According to DFT-LDA, Co4HfZrSi4 (P4/mmm) has a density of states within about 0.4 eV of the Fermi level of 0.590 states/eV per atom.